First-principles data

[PBEsol, quasi-harmonic to first order] BaSi₆ (Cmcm, No. 63): linear thermal expansivity α averaged from 300 K to 1000 K using the PBEsol functional = 11.1 ppm/K, mean linear thermal expansivity at 300 K calculated with the PBEsol functional = 9.9 ppm/K, average Grüneisen parameter at 300 K (PBEsol) = 1.22, PBEsol temperature derivative of pressure at constant volume at 300 K = 2.28 MPa/K
[PBEsol, quasi-harmonic to first order] C40 titanium disilicide: linear thermal expansivity α averaged from 300 K to 1000 K using the PBEsol functional = 10.3 ppm/K, mean linear thermal expansivity at 300 K calculated with the PBEsol functional = 9.2 ppm/K, average Grüneisen parameter at 300 K (PBEsol) = 1.59 [experiment: TiSi2 (orthorhombic, Fddd): linear thermal expansion coefficient = 10.4 10⁻⁶/K]